Simulation summary

compound & symmetry & case & theory & remark & calculated band gap [eV] & observed \\
\hline
ZrLi₂N₂ & #164 & - & HSE06@PBE & - & 2.99 & - \\
hexagonal ReB₂ & - & under 8 GPa pressure & r²SCAN & - & 0.00 & - \\
zinc-blende HgSe & F-43m & on the lattice of CdSe & PBEsol+D3(BJ) & - & 0.00 & unstrained HgSe (F-43m): band gap 0.0 eV (zero-gap material) \\
ordered In₀.₅Al₀.₅N & #160 & under 8 GPa pressure & SCAN & - & 1.31 & In0.5Al0.5N (alloy, wurtzite, P63mc): optical gap 2.56 eV (film, sputtered on sapphire, degenerate n-type 10^20-10^21 cm-3, Burstein-Moss shifted) \\
GeC & #194 & under 1.5 GPa pressure & rSCAN & - & 0.44 & - \\
Hf₂AlKS₅O & #38 & - & HSE06@PBE & - & 2.07 & - \\
Ge₂BiSb₃Te₈ & #8 & uniaxial [100] strain of -0.8% & GGA-PBEsol & doubtful: the gap is so narrow that the bands may be crossed or inverted & 0.11 & - \\
Sn₄Cu₃Au & #164 & shear strain of +1.2% between the [112̄0] and [11̄00] directions & DFT-LDA & - & 0.00 & - \\
MnCdO4 & Imma & at 9 GPa & GGA-PBEsol & - & 0.00 & - \\
GaSc₃Cu₂O₈ & #166 & +3% biaxial strain parallel to (112̄0), zero out-of-plane strain & GGA-PBE & - & 0.00 & - \\
SnTiCa₂O₆ & #123 & - & r²SCAN & - & 2.30 & - \\
SnPbCs₂Br₆ & #123 & - & PBE0 & - & 2.47 & - \\